Calculated properties

With transition-state theory on ωB97M-V//r2SCAN+rVV10, we obtain for the reaction nPrCOOH → C4H7O2* + H* (by O-H scission, opening one of the surface's Si-O bonds; nPrCOOH = butanoic acid) on OH-terminated amorphous SiO₂ (4.1 OH nm⁻²) (in-plane cell area 1.45 nm², pressure of the gas 10 Pa) (remark: r2SCAN+rVV10 missed its lab check on sticking probabilities; one patch of a glass that a learned potential made; the slab has a lower form; with estimated vibrations) a log10[k(250 °C)/s⁻¹] for the adsorbed precursor state reacting of 2.1. Calculations on Gd-doped tetragonal (P42/nmc) HfO₂ with Gd on 12.5% of cation sites and compensating vacancies on 3.12% of O sites (epitaxially strained to the (111) plane of the polar phase at +2% biaxial strain, in its own lowest-energy orientation, single Hf₂₈Gd₄O₆₂ SQS) with r2SCAN+rVV10 (remark: the tetragonal cell is distorted, and is tetragonal only on average) yield a mean Z* of Gd of 4.01 e, a mean Z* of Hf of 5.17 e and a mean Z* of O of -2.59 e. Calculations on a substitutional boron impurity at the silicon site in disilicon dinitride oxide in Cmc2₁ (q = +1, S = 1, approximate C1 symmetry) with DFT-HSE06 yield an integrated spin density summed over all B sites of -0.02 electrons, an integrated spin density summed over all N sites of 1.86 electrons, an integrated spin density summed over all O sites of 0.17 electrons and an integrated spin density summed over all Si sites of -0.01 electrons. Calculations on the reaction BH3(g) + Cl* → BH2* + HCl(g) (exchange with a surface group; the two bonds swap partners) at a surface Ge atom next to Si on (2×1) phase of Cl-capped Si(001) (lateral cell size 2.36 nm²) with HSE06-D3(BJ)//r2SCAN+rVV10 with a ωB97M-V cluster correction (remark: not checked against measurements) yield an energy of adsorption of the unreacted species (exothermic taken as negative) of -0.26 eV, an energy of reaction ΔE_r (reactants and products both separated) of 0.44 eV, an energy of the adsorbed products relative to the separated reactants, prior to desorption of 0.05 eV and a ΔE_des (gaseous product) of 0.39 eV. With HSE06 ΔSCF on r2SCAN geometries, we obtain for an O atom (neighbours Ga at 1.89 Å (which has 4 O), In at 2.06 Å (5 O), In at 2.07 Å (5 O); 2.47 Å from the defect) at interstitial H (charge -1; as H on metal; nearest metals Ga at 1.8 Å, Zn at 1.8 Å, Zn at 2.0 Å, Ga at 2.7 Å and In at 3.5 Å) in amorphous InGaZnO4 (cooled at 270 K/ps) (remark: not checked against measurements; a learned potential made the glass; usually not the lowest form at this charge; without the cell's charged background, about 0.2 eV higher per unit of positive charge) an O 1s chemical shift in binding energy, referenced to the average of all O sites in the defect-free film of -0.12 eV. With DFT-r2SCAN, we obtain for interstitial oxygen adjacent to interstitial hydrogen in ferroelectric orthorhombic hafnium dioxide (charge +1, at a 3-fold site of O, C1 symmetry, local vibrational mode: the 4th highest of 4, a bend or wag of H across its bond to O) (remark: the structure may be metastable in r2SCAN; may lie within the host's longitudinal optical band) a KE(defect H)/KE(mode) of 0.81 and a squared amplitude of the normalised mass-weighted eigenvector on one O atom at a distance of 0.97 Å from the defect H of 0.03. Calculations on an O atom (bonded to 3 Ga; 2.50 Å from the defect) at an O vacancy holding one H (charge -1; as H on metal; the missing O was bonded to 2 Ga and 1 Zn; nearest metals Ga at 1.2 Å, Ga at 1.8 Å, Zn at 2.5 Å, Ga at 3.3 Å and Ga at 3.3 Å) in non-crystalline Ga-Zn oxide of metal composition Ga:Zn = 5:1 with HSE06 on r2SCAN geometries (remark: such values missed their lab check; a learned potential made the glass; metals trap two of the electrons, and in HSE06 such forms are almost never as stable as charge +1) yield a ¹⁷O QCC (C_Q) of 5.38 MHz. Calculations on the gas-phase reaction Pt(MeCp)(CH3)3 → Pt(CH3)3 + MeCp with rev-vdW-DF2//PBE0-D3(BJ) (remark: not checked against measurements) yield a ΔH_rxn at 298 K of 278.3 kJ/mol. Calculations on As on O's site in monoclinic ZrO2 in P21/c (charge +1, on the O site with 3 Zr at 2.05 to 2.16 Å, atom: Zr with 6 O at 2.09 to 2.25 Å and 1 As at 2.54 Å, 2.4 Å from the defect) with r2SCAN ΔSCF (remark: such values missed their lab check, which had only other elements; less sure, as charge may have moved towards the hole) yield a binding-energy shift of the Zr 3d photoemission peak from its position in the defect-free material of -0.64 eV and a core-hole screening component of the zirconium 3d XPS chemical shift vs. the defect-free crystal of -0.40 eV. With transition-state theory on optB88-vdW//r2SCAN+rVV10, we obtain for the reaction Hf(NMe2)4 → Hf(NMe2)3* + NMe2* (Hf(NMe2)4 = tetrakis(dimethylamido)hafnium) at a full inhibitor layer of butylphosphonic acid (bound by BuPO3H2 + OH* → PC4H10O3* + H2O; 5.6 per nm²), less one molecule per cell, on Cu2O(100) with 5.6 bridging OH per nm² (a model of copper's native oxide) (1.43 nm² cell, gas at 10 Pa) (remark: not checked against measurements; from a constrained structure, not a true saddle; the reference layer relaxed to a lower form; with estimated vibrations) a log10[k(250 °C)/s⁻¹] for the adsorbed precursor state reacting of -69.6. Calculations on the reaction N-H* + Ru(dmpd)2 → N-Ru(dmpd)* + Hdmpd (Ru(dmpd)2 = bis(2,4-dimethylpentadienyl)ruthenium) at a full inhibitor layer of acetic acid (bound by AcOH + NH2* → C2H3O2* + NH3; 4.3 per nm²), less one molecule per cell, on amorphous Si3N4 with 4.3 NH2 and 4.3 NH per nm² (1.16 nm² cell) with r2SCAN+rVV10 (remark: a spectator ligand has slipped on or left its metal; one patch of a glass that a learned potential made; the slab has a lower form) yield a q_B(reacting N, TS) from Bader charge analysis of -2.05 e, a q_B(reacting H, TS) from Bader charge analysis of 0.27 e, a q_B(reacting Ru, TS) from Bader charge analysis of 0.88 e and a q_B(reacting C, TS) from Bader charge analysis of -0.17 e. Calculations on a single Ru adatom on W(110) with Ge in a quarter of its top layer with transition-state theory on PBEsol with r2SCAN+rVV10's prefactor (remark: not checked against measurements; the added element's arrangement is assumed) yield a site-to-site jump frequency per path along the easiest direction at 25 °C of 0.0039 s⁻¹, a site-to-site jump frequency per path along the easiest direction at 100 °C of 3.5 s⁻¹, a site-to-site jump frequency per path along the easiest direction at 250 °C of 8200 s⁻¹ and a site-to-site jump frequency per path along the easiest direction at 400 °C of 610000 s⁻¹. With r2SCAN+rVV10//rev-vdW-DF2, we obtain for the reaction cyclo[CCCCHCHCH]* → CCHCHCHCC* on Mo(321) (remark: not checked against measurements) a reaction energy E_rxn, non-interacting separate adsorbates of -1.01 eV. With DFT-r2SCAN, we obtain for interstitial H in a stack of amorphous SiO2 between TaN(001) electrodes with 4.0 more O per nm² (8.2 Å from the electrode's outer plane at interface 1, in the amorphous SiO2, 8.0×10¹³ per cm²) (remark: one site in one model) a number of electrons transferred from the defect to the electrode (Bader) of -0.62, a net atomic charge of H from Bader analysis of -0.70 e and a shortest interatomic distance from the H atom to a bonded neighbor, Si of 1.47 Å. With LAK on r2SCAN geometries, we obtain for an O atom (bonded to 2 In and 1 Zn; 3.16 Å from the defect) at an O vacancy holding one H (charge +1; as H on metal; the missing O was bonded to 3 In; nearest metals In at 1.8 Å, In at 2.1 Å, In at 3.5 Å, In at 3.6 Å and In at 3.6 Å) in non-crystalline In-Zn oxide of metal composition In:Zn = 2:1 (remark: such values missed their lab check; a learned potential made the glass; includes a lasting rearrangement of the glass) a ¹⁷O QCC (C_Q) of 4.42 MHz. With HSE06 + Boltzmann transport with a constant mean free path, we obtain for Lu4Ru7Ge6 in Im-3m (r2SCAN structure) (remark: the same calculation in r2SCAN missed its lab check; the mean Hall coefficient's sign depends on the scattering that is assumed) a n_H(295 K) from the magnitude of the mean Hall coefficient of 0.840 ×10²² cm⁻³ and a Hall mobility at 295 K normalized to a 1 nm mean free path of 3.05 cm2/V·s. Calculations on F on C's site next to a vacancy of C in 4H-SiC in P63mc (4H polytype, charge 0, spin 1/2, on the quasi-cubic site of C and the quasi-cubic site of C, about C1 symmetry, nucleus: Si with 3 C at 1.83 to 1.86 Å, with the most spin) with DD-PBE0 on HSE06 geometries (remark: the isotropic part lacks core polarization) yield an A_iso(²⁹Si) of -288 MHz and a silicon-29 dipolar hyperfine coupling constant (A∥ − A_iso)/2 of -59.0 MHz. With ωB97M-V/SMD//B3LYP-D4, we obtain for the aqueous cleavage of the Si-Si bond of SiH3-SiH3 (a cluster model of silicon) by HF with acetic acid (3 further explicit waters, etchant at 1 mol/L, its parts already together, direct path with no adduct) (remark: this method missed its lab check) a contribution of the gas-phase electronic energy to Δ‡G at T = 25 °C of 95.8 kJ/mol, a continuum solvation contribution to ΔG‡ at 25 °C of -27.6 kJ/mol, a zero-point vibrational energy (ZPVE) contribution to the Gibbs energy of activation at 25 °C of -5.4 kJ/mol, a ΔH_therm contribution to ΔG‡(25 °C) of 5.0 kJ/mol and an entropy correction (-TΔS) to the Gibbs activation energy at 25 °C of 35.3 kJ/mol. With PBE0-D3(BJ)/SMD//B3LYP-D4 with 12 explicit outer waters, we obtain for the dissociation of [Ca(H₂PO₄)(H₂O)₇]⁺ into [Ca(HPO₄)(H₂O)₇] and H⁺ in aqueous solution (ligand, in any protonation state: phosphate) (remark: the same calculation in ωB97M-V/SMD missed its lab check; the method's mean absolute error on like measurements is 2.2 log units) a pK_a at 25 °C of 0.1. With RPBE//r2SCAN+rVV10, we obtain for a neutral Al atom on Si's site in Cl-terminated Si(110) (lateral cell area of 1.25 nm²) (remark: r2SCAN+rVV10 missed its lab check; includes the strain of a crowded layer) an energy change on moving the atom from the sixth layer to the top layer of -0.49 eV, a segregation energy from the 6th to the 2nd atomic layer, negative if favorable of 0.04 eV, a total-energy difference E_3rd layer − E_6th layer of -0.02 eV, a segregation energy from the sixth to the fourth atomic layer, negative if favourable of -0.02 eV and a segregation energy from the sixth atomic layer to the top atomic layer, with that site's Cl gone to the gas as ½ Cl2 (negative if favourable) of 0.56 eV. Calculations on one Pt atom on free-standing monolayer 1H-MoS2 with O in place of both S atoms of one column with rev-vdW-DF2 on r2SCAN+rVV10 geometries (remark: the same calculation in r2SCAN+rVV10 missed its lab check) yield a saddle-point energy for permeation relative to the free atom of 1.05 eV and an energy relative to an adatom on the pristine sheet at the transition state for passing through of 4.13 eV. With DFT-r2SCAN, we obtain for Bi_Cu at the (111) extrinsic stacking fault in copper in Fm-3m (remark: this method missed its lab check) a Δγ per 1% of sites (dilute random solution estimate) of -11.3 mJ/m². Calculations on the dissociation of adsorbed SiHOH into adsorbed OH and SiH on the Si-terminated Mo₅Si₃(110) surface with optB88-vdW//rev-vdW-DF2 (remark: not checked against measurements) yield a reaction energy E_rxn, non-interacting separate adsorbates of 0.09 eV. Calculations on gaseous SiF2ClBr (name: bromochlorodifluorosilane) with binary-encounter-Bethe (BEB) theory on Hartree-Fock orbitals with an ωB97M-V threshold (remark: not checked against measurements) yield a peak total electron-impact ionisation cross-section of 10.1 Å² and an electron ionization (EI) cross-section peak energy of 82 eV.